Calculations on GaAl2As3 (space group No. 119) with PBEsol on HSE06 bands with spin–orbit coupling yield an isotropically averaged electron mobility μ_e at 300 K of 401.2 cm²/(V s), a μ_n (⊥ c, T = 300 K) of 392.8 cm²/(V s), an electron mobility along the c axis at 300 K of 418.1 cm²/(V s), a longitudinal electron mobility (parallel to stress, 300 K) of 418.1 cm²/(V s), a mean transverse electron mobility (⊥ to the loading axis, 300 K) of 392.8 cm²/(V s) and a Tr(μ_h)/3 at T = 300 K of 246.4 cm²/(V s).